Computed values

The recoil ejection of F from the surface of Si(100)-(2×1), with one OH and one H on each dimer, and every OH on the same side of the row, then modified (OH replaced by F: 3.4 per nm²) (kick along the outward normal to the F atom, which has 1 F-Si bond to the surface and is outermost, 1.18 nm² cell at 0 K) was studied in r²SCAN (remark: this method missed its lab check on differences between elements' cohesive energies), where its frozen-atom removal energy (to take neutral F far away with every atom frozen) equals 5.80 eV. Within r²SCAN, Mg-Ti co-doped wurtzite AlN with 16.7% Mg and 16.7% Ti on the cation sites ((0001) film, 0% biaxial strain, one Al32Mg8Ti8N48 SQS) (remark: the same calculation in HSE06 missed its lab check) is found to have a calculated band gap (counting any defect levels) of 1.82 eV. an isolated pair of neutral Cr and As atoms (lowest electronic state found) was studied in scalar-relativistic r²SCAN, where its highest occupied orbital energy (2 Å apart) equals -5.27 eV and its highest occupied orbital energy (2.2 Å apart) equals -5.28 eV. Within r²SCAN, Zr-site Be in tetragonal ZrO2 (remark: this charge state isn't settled) is found to have a Bader charge of the Be atom (defect charge +4) of 1.76 e, a Bader charge of the Be atom (defect charge +3) of 1.76 e and a Bader charge of the Be atom (defect charge -2) of 1.77 e. Within rev-vdW-DF2//r²SCAN+rVV10, the reaction In (adatom) + Ge (top layer) → In (top layer) + Ge (adatom) (an adatom's exchange into the top layer) on clean Si(001)-(2×1) with a top layer of Ge (2.36 nm² surface cell) (remark: not checked against measurements) is found to have a reaction energy of 1.05 eV and a reaction energy (to the product, at the best site found) of 0.78 eV. In in place of one Co atom in the top plane of the ferromagnetic Co(0001) surface (off-site relaxation of In) was studied in rev-vdW-DF2, where its height of In above the clean surface's top atoms equals 0.85 Å, its displacement of In from the lattice site equals 0.85 Å, its distance from In to the nearest Co equals 2.66 Å, its Bader charge of In equals 0.26 e, its change in the slab's magnetic moment equals -2.4 μB and its largest displacement of a host atom equals 0.05 Å. Within GGA-PBEsol, rutile TiO2 codoped with 1 La_Ti and 1 Ta_Ti per 8 f.u. (space group P1, lowest-energy configuration sampled, fully relaxed at zero pressure, a ≤ b in the parent rutile frame) (remark: the same calculation in r2SCAN+rVV10 missed its lab check; the rutile cell is partly reconstructed; the cell is polar, so this may be a frozen ferroelectric's response; undoped rutile TiO2 comes out much too soft) is found to have a soft-mode frequency along a of 251 cm-1, a soft-mode frequency along b of 229 cm-1, a soft-mode frequency along c of 104 cm-1, a soft-mode share of the ionic permittivity along a of 0.14, a soft-mode share of the ionic permittivity along b of 0.13 and a soft-mode share of the ionic permittivity along c of 0.22. polar orthorhombic (Pca21) Hf0.5Zr0.5O2 with Zn on 3.12% of the cation sites and compensating vacancies on 1.56% of the O sites ((111) film at 0% biaxial strain, one quasi-random Zr16Hf15ZnO63 cell) was studied in r²SCAN+rVV10 (remark: not checked against measurements), where its lattice constant a equals 5.248 Å, its lattice constant b equals 5.043 Å and its lattice constant c equals 5.073 Å. Randomly placed Pt atoms on Si sites in PtSi [Pnma] (6.0 per 100 lattice sites, or 12% of the Si sites) was studied in GGA-PBEsol (remark: the perfect host distorts too; a cell changed shape, which a film might not allow), where its density equals 13.5 g/cm³ and its volume change from the perfect crystal with as many sites (uncertain by 0.5 points or more) equals 0.5 %. Within LDA, La-substituted wurtzite GaN (16.7% cation-site substitution) ((0001) film, +3% biaxial strain, one Ga40La8N48 SQS) (remark: the same calculation in r2SCAN+rVV10 missed its lab check) is found to have an optical permittivity perpendicular to c of 6.90 and an optical permittivity along c of 6.79. Within optB88-vdW//rev-vdW-DF2, the reaction SiFCH3* → SiCH3* + F* on Mo(110) (remark: not checked against measurements) is found to have a reaction energy (each species adsorbed separately) of -0.58 eV. Within a collision-limit estimate on r²SCAN-D4//PBE0-D3(BJ) with Lindemann falloff, the gas-phase reaction SiBrCl3 → SiCl3 + Br (remark: not checked against measurements) is found to have a log10 of an upper bound on the rate constant in s⁻¹ (300 °C, in 100 Pa of N2) of -17.4. Within DD-RSH-CAM, a Mo interstitial in zinc-blende AlP (remark: a lower state may be missing; this method missed its lab check on levels) is found to have a zero phonon line (hole capture at charge 0) of 1.38 eV, a relaxation energy (hole capture at charge 0) of 0.20 eV, a mean phonon energy (hole capture at charge 0) of 47 meV, a lower bound on the Huang Rhys factor (hole capture at charge 0) of 4.3, a classical barrier to nonradiative capture (hole capture at charge 0) of 1.75 eV and an emission peak if radiative (hole capture at charge 0) of 1.18 eV. the reaction RhCl(CO)2* → Rh(CO)2* + Cl* on Rh(111) precovered with 7.9 CO per nm² (1.01 nm² cell) was studied in harmonic transition-state theory on RPBE//rev-vdW-DF2 (remark: an adsorbed state may be short-lived; the barrier may be too high, as the path starts above the reactants' lowest state; the layer rearranges into a higher form than its reference, and a lower one may exist; may be too fast, as any rise to the separated fragments isn't counted), where its log10 of the forward rate constant in s⁻¹ (200 °C) equals 11.3, its log10 of the forward rate constant in s⁻¹ (300 °C) equals 11.7 and its log10 of the forward rate constant in s⁻¹ (400 °C) equals 11.9. Al(acac)(CH3) adsorbed on Al-terminated θ-CuAl2(001) precovered with 10.9 O per nm² (1.46 nm² cell, acac: acetylacetonate) was studied in rev-vdW-DF2 (remark: this method missed its lab check on clean surfaces; the surface itself rearranges; the layer rearranges into a lower form than its reference; the layer has a lower arrangement that the search missed; may include a further rebuilding of the surface), where its formation energy (against Al(s), CH4(g), H2O(g) and H2(g)) equals 2.36 eV. Gd-substituted wurtzite Al0.83Sc0.17N (8.33% cation-site substitution) (cell and ions relaxed to zero stress, single Al36Sc8Gd4N48 SQS cell) was studied in r²SCAN+rVV10 (remark: the same calculation in HSE06 missed its lab check; 4f levels left out), where its calculated band gap (counting any defect levels) equals 3.68 eV.